Calculations on AsHgI₂N in Amm2 with LDA yield a hole conductivity effective mass (directional harmonic mean) of 0.669 m_0.

Calculations on AlAs₂In₃P₂ in Cm ((001) plane strained biaxially by -1%) with vdW-DF-C09 yield a hole conductivity effective mass (directional harmonic mean) of 0.129 m_0.

Calculations on Sb₃ScSe₄Te₂ in R3m with PBE+D3(BJ) yield a hole conductivity effective mass (directional harmonic mean) of 0.309 m_0.

Calculations on SnSiO4 in P21 (-0.75% uniaxial strain along [001]) with PBE (remark: doubtful) yield a hole conductivity effective mass (directional harmonic mean) of 4.565 m_0.

Calculations on a nanosheet of InS (εyy = +3.2%, other strain components zero, y in-plane and ⊥ shortest lattice vector) with PBEsol (remark: doubtful) yield a hole conductivity effective mass (directional harmonic mean) of 3.539 m_0.

With PBE, we obtain for Cl₈HfSn in P2 (remark: doubtful) a hole conductivity effective mass (directional harmonic mean) of 2.435 m_0.

With PBE, we obtain for AlO₃Sc in R3c a hole conductivity effective mass (directional harmonic mean) of 1.144 m_0.

Calculations on Cd₂MgS₃ in Imm2 with PBEsol+D3(BJ) yield a hole conductivity effective mass (directional harmonic mean) of 0.435 m_0.